Computed values

r2SCAN-D4//ωB97X-D3(BJ) run on exchange reaction In(CH3)3(g) + BCl3(g) → In(CH3)2Cl(g) + BCl2CH3(g) (remark: not checked against measurements) finished: activation enthalpy at 298 K relative to the separated reactants on the singlet surface = 11.4 kJ/mol
transition-state theory on r2SCAN+rVV10 run on amorphous Ta2O5 with 4.7 OH per nm², (benzene)(1,3-cyclohexadiene)ruthenium adsorbed, 1.27 nm² cell (remark: not checked against measurements; one patch of a glass that a learned potential made; the slab has a lower form) finished: activation energy for molecular desorption from the Arrhenius equation at 250 °C = 1.12 eV, log10 of the prefactor of molecular desorption in s⁻¹ at 250 °C = 18.1, log10 of the molecular desorption rate constant in s⁻¹ at 150 °C = 4.8, log10 of the molecular desorption rate constant in s⁻¹ at 250 °C = 7.4, log10 of the molecular desorption rate constant in s⁻¹ at 350 °C = 9.1, log10 of the molecular desorption rate constant in s⁻¹ at 450 °C = 10.3
HSE06-D3//r2SCAN+rVV10 run on HBr on non-crystalline HfO2 with 6.7 F per nm², adsorbed as the whole molecule, 0.84 per square nanometre (remark: not checked against measurements; one small patch, and a learned potential made the glass; the surface is metastable, as it has a lower form; at best metastable, as a reacted form is lower in r2SCAN+rVV10; a bond of the surface opens) finished: electronic adsorption energy ΔE_ads, exothermic negative = -0.67 eV
r2SCAN on HSE06 geometries run on w-AlN, O in an interstitial position (O_i), charge -1, spin 1/2, about Cs symmetry, nucleus: Al with 4 N at 1.84 to 1.89 Å, 3.68 Å from the atom with the most spin, mean of 2 alike (remark: this charge is never the stable one; the isotropic part lacks core polarization) finished: isotropic component of the aluminum-27 hyperfine interaction = 1.84 MHz, ²⁷Al anisotropic hyperfine constant b (A∥ = a + 2b) = 1.15 MHz